Calculated properties

Formula  Space group  Method  Result
Sr3CaSb2  Immm  r²SCAN+rVV10  B/G 1.29; longitudinal acoustic velocity 3.94 km/s; transverse acoustic velocity 2.43 km/s; mean sound velocity vm 2.68 km/s; T_Debye 243 K; κL,min 0.45 W/(m K)
CaCuP2O7  No. 14  r²SCAN+U  E_hull 0.0 meV atom⁻¹; density ρ 3.56 g/cc
La2Cu2Al3  C2/m  DFT-r2SCAN  average net Bader charge per La atom 1.16 e; average net Bader charge per Cu atom -1.72 e; average net Bader charge per Al atom 0.38 e
SnSbO2Br  Cmcm  DFT-r2SCAN  V/N 19.3 Å3/atom
TiNb5  No. 65  DFT-r2SCAN  Re εr at 633 nm wavelength -4.2; imaginary dielectric function ε2(633 nm) 15
C16H14Cl2Cu2N2O2  No. 14  r²SCAN+rVV10  C11 31.7 GPa; C12 10.7 GPa; C13 15.4 GPa; C22 23.6 GPa; C23 15.4 GPa; C33 29.8 GPa
NiGa4  No. 229  DFT-r2SCAN  ωp 8.27 eV; √⟨v_F²⟩ 10.1 ×10⁵ m/s; electrical resistivity times electron MFP 7.51 ×10⁻¹⁶ Ω m²
MgHf2CoIr2Al2  No. 115  DFT-r2SCAN  Co-projected spin moment magnitude from a calculation with spin-orbit coupling 1.58 μ_B